First-principles data

formula, symmetry, system, theory, theoretical direct band gap [eV]
Na3SeO4F, I4/mcm, -, HSE06 hybrid DFT, 5.803
Na6AsPS8, Pm, +2% uniaxial strain along [001], r2SCAN+rVV10, 2.519
Cu2ZnSnSe2Te2, C2, "ε_[001] = +0.75%, uniaxial", HSE06 hybrid DFT, 0.573
TiGeO4, I-4, +1.5% isotropic strain within the (001) plane, HSE06 hybrid DFT, 6.334